[transition-state theory on HSE06-D3(BJ)//r2SCAN+rVV10] methylated amorphous SiO2 with 2.8 × 10¹⁴ Si-CH3/cm² and 1.4 × 10¹⁴ OH/cm² (SiOCH model), (cyclopentadienyl)tris(dimethylamido)hafnium adsorbed, cell footprint 1.45 nm², gas pressure set to 10 Pa (remark: not checked against measurements; one patch of a glass that a learned potential made; the slab may have a lower form): log10 of the equilibrium fractional coverage by the intact molecule at 250 °C, ignoring reactions = -5.9
[scalar-relativistic r2SCAN] bromine–gold neutral-atom pair in isolation, lowest state found, repulsive part of V(R), classical collision of moving Au with stationary Br, lab-frame projectile energy (remark: not checked against measurements): elastic stopping cross section at 347 eV = 699 eV Å², elastic stopping cross section at 1040 eV = 1390 eV Å², elastic stopping cross section at 3465 eV = 2660 eV Å², elastic stopping cross section at 10395 eV = 4390 eV Å²
[transition-state theory with Eckart tunneling on PW6B95-D3(BJ)//ωB97X-D3(BJ)] gas-phase reaction Hf(CH3O)3Cp + SiH(NH2)3 → HfH(CH3O)3 + Si(NH2)3(cyclo[CHCHCHCHCH]), second reactant: a molecular model of a hydride on nitride; surface modeled: silicon nitride (remark: not checked against measurements; another of the model's groups binds in the highest saddle, which may lie too low): log10 of the high-pressure-limit rate constant (cm³ molecule⁻¹ s⁻¹) at 100 °C = -30.6, log10 of the high-pressure-limit rate constant (cm³ molecule⁻¹ s⁻¹) at 200 °C = -27.6, log10 of the high-pressure-limit rate constant (cm³ molecule⁻¹ s⁻¹) at 300 °C = -25.7, log10 of the high-pressure-limit rate constant (cm³ molecule⁻¹ s⁻¹) at 400 °C = -24.3
[r²SCAN] a-SiOₓ with x = 1.5 and one extra K atom, +1 charge state, average over supercells (remark: the glass is a bond-switching model): M_tot (migration transition state) = 0 μ_B, K nearest-neighbor distance at the top of the migration barrier = 2.45 Å, glass strain energy at the top of the migration barrier = 0.69 eV
[ωB97X-D3(BJ)] gaseous GeH(OMe), name: hydrido(methoxo)germanium: center-to-ligand Ge-H separation = 1.611 Å, internuclear separation R(Ge–O) = 1.772 Å, θ(H–Ge–O) = 96 °
[r2SCAN on r2SCAN+rVV10 geometries] hydrogenated amorphous silicon, with 10% H (modelled as H12Si108), one Ar atom, at one cell's bottleneck, in a ring of 11 Si atoms, centred 1.8 Å from the nearest atom of the undisturbed glass, closest contact Ar to H 2.40 Å (remark: not checked against measurements; a learned potential made the glass; bonds of the glass change): energy barrier for permeation from the gas phase to the highest saddle point on the most favourable path through the glass = 4.42 eV, overall diffusion barrier along the optimal minimum-energy path (MEP) through the glass, referenced to the lowest-energy site = 4.42 eV
[r2SCAN+rVV10] PH3 adsorbed on amorphous HfO2 with 6.7 OH per nm², coverage 0.84 per nm², intact (remark: one small patch, and a learned potential made the glass): adsorption-induced deformation energy of the surface = 0.09 eV, adsorbate distortion energy = 0.02 eV, interaction energy of the strained adsorbate and surface in the distortion/interaction analysis = -0.70 eV, dispersion component of the adsorption energy from the nonlocal correlation functional = -0.24 eV, ΔZPE_ads = 0.06 eV, harmonic wavenumber of the highest-frequency adsorbate mode = 2438 cm^-1
[r²SCAN] Σ13 (320)[001] symmetric tilt grain boundary in L12 Al3Sc (remark: not checked against measurements; a lower structure may exist; the cut leaves faces that lie above the crystal's plain ones): work of separation = 2.60 J m-2
[r2SCAN with HSE06 band edges] 4H-SiC, Pd atom occupying a Si lattice site, 2b site, CN = 4 (C), d_avg = 1.89 Å (remark: less sure for a partly filled d or f shell; the host's gap may be too narrow): double donor level (+/2+) above Ev = 0.62 eV, double donor level (+/2+) below Ec = 2.51 eV, donor level (0/+) above Ev = 1.17 eV, donor ionization energy (0/+) = 1.96 eV, acceptor ionization energy (-/0) = 1.70 eV, acceptor level (-/0) below Ec = 1.44 eV
[HSE] vacant O site near the boundary between non-crystalline HfO2 and non-crystalline InGa3Zn2O8, site in the amorphous HfO2 film, 1.0 Å off interface 1, CN = 3 (Hf), electron chemical potential at the a-InGa3Zn2O8 VBM, with respect to O2 molecules (remark: one site in one model; includes a wider rearrangement of the stack; a lower structure may be missing; not checked against measurements): formation energy for a defect charge of +2 = -2.70 eV
[HISS] N-doped amorphous In-Ga-O (one N_O, In:Ga = 1:1), where the host O had one 1.83 Å bond to Ga and two bonds to In of 2.09 and 2.10 Å (remark: a learned potential made the glass; not checked against measurements, and a related check on crystals missed; a single hole may be bound too weakly; one site in one model): acceptor level (-/0) below Ec = 0.63 eV, acceptor ionization energy (-/0) = 2.87 eV
[r2SCAN+rVV10//rev-vdW-DF2] HCOOH adsorbed on Rh(111) precovered with 4.0 C per nm², 1.01 nm² cell (remark: the same calculation in rev-vdW-DF2 missed its lab check on clean surfaces; the slab's lower magnetic state isn't used): chemisorption or physisorption energy (negative if bound) = -1.00 eV